DFT results

adsorbed H2 on the Si-terminated (011) facet of PtSi (axes chosen so that b < a < c) was studied in detailed balance with unit sticking on optB88-vdW//rev-vdW-DF2 (remark: the same calculation in rev-vdW-DF2 missed its lab check on binding energies), where its log10 of the desorption rate constant in s⁻¹ at 200 °C equals 11.6, its log10 of the desorption rate constant in s⁻¹ at 300 °C equals 11.5 and its log10 of the desorption rate constant in s⁻¹ at 400 °C equals 11.5.
Within detailed balance with unit sticking on RPBE//rev-vdW-DF2, surface-bound NO on aluminum-terminated RuAl(100) (remark: the same calculation in rev-vdW-DF2 missed its lab check on binding energies) is found to have a log10 of the desorption rate constant in s⁻¹ at 200 °C of -9.2, a log10 of the desorption rate constant in s⁻¹ at 300 °C of -4.6 and a log10 of the desorption rate constant in s⁻¹ at 400 °C of -1.4.